Formula  Space group  Case  Theory  Remark  Mean Fermi velocity [×10⁵ m/s]
Zr₃Al₃C₅  P6₃/mmc  r2SCAN-relaxed structure  r2SCAN + spin-orbit coupling  -  8.12
HfCo₃B₂  P6/mmm  r2SCAN-relaxed structure  r²SCAN  the lattice has imaginary phonons at 295 K in one or more functionals  5.09